Computed values

## Sr2Mg2Ag4Al3In (Cm)
r2SCAN+D4 results
volume: 22.8 Å³/atom